First-principles data

formula  symmetry  case  experimental value  method  remark  result
KSbS2  P2/c  -  -  PBEsol  -  shear modulus of elasticity 16 GPa; E 40 GPa
GaTi15O32 (gallium titanium oxide)  Pm  -  -  r2SCAN+U  -  B0 191 GPa
BaSrMg4N4  P-3m1  -  -  r2SCAN  -  ΔHf -0.8 eV atom⁻¹
zinc blende ZnS  F-43m  -  -  r2SCAN  -  mean refractive index change per unit pressure 0.28 10⁻³ per GPa; maximum stress-optic constant C 18.28 per TPa; maximum acousto-optical figure of merit n⁶p²/(ρv³) for longitudinal sound waves 2.17 10⁻¹⁵ s³/kg; highest value of the Brillouin figure n⁷p²/(ρv) 69.5 10⁻⁹ m² s/kg
Ti2W3N5 (titanium tungsten nitride)  C2/m  -  -  r2SCAN  -  ΔHf -0.9 eV atom⁻¹
intermetallic PdBi3  P-1  nonmagnetic calculation  -  r2SCAN  -  ρ_calc 10.73 g/cc; cohesive energy per atom 2.84 eV atom⁻¹; density of states at the Fermi level 0.435 per eV per atom
Ni2O3  C2/m  -  -  r2SCAN+U  -  largest local moment 1.65 μB; Js 0.00 T; energy of the lowest non-ferromagnetic order relative to the ferromagnetic state -64 meV per magnetic atom
RhAlBr2Cl4  P-1  -  -  HSE06  -  computed minimum direct energy gap 2.72 eV; computed band gap including spin-orbit coupling 2.47 eV
Ag2MgSiSe3S  Cm  (110) surface  -  r2SCAN  perhaps lowered by a distortion  surface energy γ 0.4 J m⁻²
intermetallic HfTaMoPb  C2/m  -  -  r2SCAN  -  net magnetization 0.0 μB per atom
Sr7MgPt8F48 (strontium magnesium platinum fluoride)  R-3  -  -  r2SCAN0  -  ΔHf -2.7 eV atom⁻¹
silver tantalate  C2/c  -  AgTaO3 (perovskite type): density 9.244 g/cm³ (X-ray cell volume)  HSE06  -  computed minimum direct energy gap 3.37 eV; computed band gap including spin-orbit coupling 3.34 eV; ρ_calc 7.58 g/cc; formation energy with respect to competing phases -21 meV atom⁻¹
LaY2Ag3F12 (lanthanum yttrium silver fluoride)  P3  (01-12) face  -  r2SCAN  -  surface energy γ 0.6 J m⁻²
SiO2  C2/m  -  SiO2 (quartz, P3121): band gap 9.0 eV (approximate)  r2SCAN+rVV10  -  computed energy band gap 6.1 eV
iridium monoboride(11-21) surface  P-6m2  -  -  r2SCAN  -  work function φ 5.0 eV
K2Ba4C12H7  P-3m1  -  -  r2SCAN+rVV10  -  ρ_calc 3.44 g/cc; formation energy with respect to competing phases 21 meV atom⁻¹; cohesive energy per atom 5.08 eV atom⁻¹; density of states at the Fermi level 0.13 per eV per atom